DFT results

At the hybrid DFT (HSE06) level, Al(In) in bixbyite indium oxide (space group Ia-3, cubic) (In site with 6 O ligands, mean bond length 2.19 Å, net spin moment 1 μB when the charge is +1 and 0 μB when it is 0, metastable geometry at charge 0) (remark: from an extrapolated curve; such barriers missed their lab check, and real ones can be far lower) shows a nonradiative electron capture barrier in the Marcus approximation, charge state +1 before capture of 0.12 eV.

According to DFT (r2SCAN), Rh(Si) in zinc-blende SiGe (space group F-43m, cubic) (ordered-alloy cell, N↑ − N↓ equivalent to 1 μB with defect charge 0 and 0 μB with defect charge -1) (remark: the same atoms are lower as another defect; the carrier changes its orbital on the way; a real capture probably passes through an excited state; such barriers missed their lab check, and real ones can be far lower) has a nonradiative electron capture barrier in the Marcus approximation, charge state 0 before capture of 0.00 eV and a hole capture barrier from Marcus theory (initial charge state -1) of 0.44 eV.

According to DFT (r2SCAN), substitutional technetium on the gallium site in monoclinic gallium oxide (Ga site, CN = 6 (O), d_avg = 2.00 Å, M = 2 μB (q = +2), 3 μB (q = +1)) (remark: from an extrapolated curve; such barriers missed their lab check, and real ones can be far lower) has a nonradiative electron capture barrier in the Marcus approximation, charge state +2 before capture of 1.14 eV.

According to hybrid DFT (HSE06), P(O) in alpha-quartz silica (total magnetic moment 1 μB for q = +2 and 2 μB for q = +1, metastable configuration at q = +1) (remark: it has rearranged away from the named sites; other motions may carry the capture; the carrier changes its orbital on the way; one vibration describes it poorly; such barriers missed their lab check, and real ones can be far lower) has a hole capture barrier from Marcus theory (initial charge state +1) of 0.01 eV.

At the HISS level, Pt(Ge) in α-germanium (spin magnetic moments of 1 and 0 μB in charge states +1 and 0, respectively) (remark: the spin is unsure; such barriers missed their lab check, and real ones can be far lower) shows a nonradiative electron capture barrier in the Marcus approximation, charge state +1 before capture of 1.43 eV and a hole capture barrier from Marcus theory (initial charge state 0) of 0.00 eV.

At the DD-r2SCAN level, P(Si) in beta-silicon nitride (space group P6_3/m, hexagonal) (total magnetic moment 1 μB for q = 0 and 0 μB for q = -1, metastable configuration at q = 0) (remark: one charge is never the lowest (negative U); it has rearranged away from the named sites; one vibration describes it poorly; such barriers missed their lab check, and real ones can be far lower) shows a hole capture barrier from Marcus theory (initial charge state -1) of 0.16 eV.

At the DD-r2SCAN level, Ta(i) in 4H-silicon carbide (spin magnetic moments of 1 and 0 μB in charge states +2 and +1, respectively) (remark: such barriers missed their lab check, and real ones can be far lower) shows a nonradiative electron capture barrier in the Marcus approximation, charge state +2 before capture of 1.40 eV and a hole capture barrier from Marcus theory (initial charge state +1) of 1.61 eV.

At the hybrid DFT (HSE06) level, Re on Hf's site in monoclinic HfO2 (space group P21/c) (net spin 2 μB at charge -1 and 3 μB at charge -2) (remark: a lower electronic state was found; one charge is never the lowest (negative U); the spin is unsure; the carrier changes its orbital on the way; one vibration describes it poorly; the host also self-traps holes; from an extrapolated curve; such barriers missed their lab check, and real ones can be far lower) shows a hole capture barrier from Marcus theory (initial charge state -2) of 0.58 eV.

According to HISS, Ru(Al) in α-alumina (spin magnetic moments of 2 and 1 μB in charge states +1 and 0, respectively) (remark: such barriers missed their lab check, and real ones can be far lower) has a hole capture barrier from Marcus theory (initial charge state 0) of 0.95 eV.

At the DFT (r2SCAN) level, the Sb(Si)-N(i) associate in diamond cubic silicon (space group Fd-3m, cubic) (spin magnetic moments of 0 and 1 μB in charge states +2 and +1, respectively) (remark: other motions may carry the capture; one charge would lose its carrier to a band; such barriers missed their lab check, and real ones can be far lower) shows a nonradiative electron capture barrier in the Marcus approximation, charge state +2 before capture of 1.18 eV.

At the hybrid DFT (HSE06) level, the B(Ga)-V(Ga) associate in alpha-gallium nitride (total magnetic moment 3 μB for q = 0 and 2 μB for q = -1, metastable configuration at q = -1) (remark: the spin is unsure; such barriers missed their lab check, and real ones can be far lower) shows a hole capture barrier from Marcus theory (initial charge state -1) of 0.48 eV.

At the DFT (r2SCAN) level, Al(C) in carbon (space group Fd-3m, cubic) (spin magnetic moments of 2 and 1 μB in charge states +1 and 0, respectively) (remark: the carrier changes its orbital on the way; less sure for a partly filled level; one charge would lose its carrier to a band; such barriers missed their lab check, and real ones can be far lower) shows a hole capture barrier from Marcus theory (initial charge state 0) of 0.08 eV.

According to DFT (r2SCAN), S(O) in IGZO (space group P2/m, monoclinic) (cation-ordered structure, O site coordinated by 2 Ga + 2 Zn, average distance 2.03 Å, total magnetic moment 1 μB for q = +1 and 0 μB for q = 0, metastable configuration for q = 0) (remark: one charge is never the lowest (negative U); from an extrapolated curve; such barriers missed their lab check, and real ones can be far lower) has a nonradiative electron capture barrier in the Marcus approximation, charge state +1 before capture of 0.54 eV, a ΔE_b for hole capture, q = 0 (classical, from potential energy curves along the configuration coordinate) of 0.04 eV and a hole capture barrier from Marcus theory (initial charge state 0) of 0.04 eV.

At the hybrid DFT (HSE06) level, V(Si) in sinoite (disilicon dinitride oxide) (total magnetic moment 0 μB for q = -2 and 1 μB for q = -3, metastable configuration at q = -3) (remark: a lower electronic state was found; the carrier changes its orbital on the way; one vibration describes it poorly; such barriers missed their lab check, and real ones can be far lower) shows a nonradiative electron capture barrier in the Marcus approximation, charge state -2 before capture of 0.01 eV.

According to DD-r2SCAN, P(Ga) in cubic gallium arsenide (spin magnetic moments of 0 and 1 μB in charge states +2 and +1, respectively) (remark: such barriers missed their lab check, and real ones can be far lower) has a nonradiative electron capture barrier in the Marcus approximation, charge state +2 before capture of 0.32 eV, a ΔE_b for hole capture, q = +1 (classical, from potential energy curves along the configuration coordinate) of 0.29 eV and a hole capture barrier from Marcus theory (initial charge state +1) of 0.26 eV.

At the DFT (r2SCAN) level, S(O) in monoclinic zirconia (space group P2_1/c, monoclinic) (O site with 3 Zr ligands, mean bond length 2.09 Å, net spin moment 1 μB when the charge is +5 and 0 μB when it is +4, metastable geometry at charge +4) (remark: it has rearranged away from the named sites; one charge is never the lowest (negative U); an unsure charge correction; one charge would lose its carrier to a band; the host also self-traps holes; from an extrapolated curve; such barriers missed their lab check, and real ones can be far lower) shows a hole capture barrier from Marcus theory (initial charge state +4) of 0.28 eV.

According to DFT (r2SCAN), V(Si) in zircon-type hafnium silicate (total magnetic moment 1 μB for q = -3 and 0 μB for q = -4, metastable configuration at q = -3) (remark: one charge is never the lowest (negative U); an unsure charge correction; such barriers missed their lab check, and real ones can be far lower) has a hole capture barrier from Marcus theory (initial charge state -4) of 0.47 eV.